Simulation summary

| Formula | Space group | System | Functional | Calculated band gap [eV] | experiment |
|---|---|---|---|---|---|
| trigonal AsGa2In4P5 | P3m1, No. 156 | +4.5% [1-100] uniaxial strain | GW (G0W0@HSE06) | 0.8 | - |
| orthorhombic CaInIrSn | Cmc2_1, No. 36 | under 2 GPa pressure | PBEsol | 0.0 | - |
| Bi2CN2O2 | P-3m1 | -1.2% biaxial strain in the (10-10) plane | rSCAN | 2.3 | - |
| Hf2Ni2SiGe3 | Amm2 | - | PBEsol | 0.0 | - |
| tetragonal BaGe2IrPt | I-4m2, No. 119 | - | r2SCAN | 0.0 | - |
| monoclinic F3OPd | C2/m, No. 12 | - | HISS | 0.0 | - |
| orthorhombic Cu2HgS2Se2Sn | Fmm2, No. 42 | ε_biax = +1.6% in the (001) plane, all other strains zero | HSE06 | 0.5 | - |
| trigonal C6H16ClN | P31c, No. 159 | under 1.5 GPa pressure | HSE06+D3(BJ) | 7.5 | - |
| InGaP2 | P3m1 | - | HSE06@PBE | 1.4 | InGaP2 (phase not stated): band gap = 1.83 eV (p-type) |
| triclinic C8H10ClNO | P-1, No. 2 | - | DD-r2SCANH | 5.5 | - |
| rhombohedral AgIn3Ni8 | R3m, No. 160 | under 10 GPa pressure | r2SCAN | 0.0 | - |
| orthorhombic Ag2Cs2NiPdSe4 | Pmm2, No. 25 | - | HSE06 | 0.6 | - |